[r²SCAN with half a core hole] InGaZnO4 (amorphous, low density, 5.24 g/cm³), O atom (neighbours Ga at 1.92 Å (which has 4 O), In at 2.16 Å (4 O), In at 2.37 Å (6 O), Zn at 2.37 Å (4 O); 2.19 Å from the defect) at an O vacancy (charge +2; the missing O was bonded to 1 In and 2 Ga; nearest metals Ga at 1.9 Å, Ga at 2.0 Å, In at 2.6 Å, In at 3.0 Å and Zn at 3.5 Å), smeared by 1 eV, energy axis anchored to the peak position measured for ZnO (remark: such values missed their lab check; a learned potential made the glass): photon energy at which the O K-edge absorption cross section first reaches 0.25 Mb = 531.39 eV, O K-edge XAS intensity-weighted average energy (IWAE, 528–548 eV) = 538.07 eV, X-ray absorption peak energy E_p (O K edge, 1st of 3 peaks) = 533.2 eV, O K-edge NEXAFS peak energy (2nd peak out of 3) = 537.3 eV, hν at O K-edge XAS peak 3 of 3 = 540.8 eV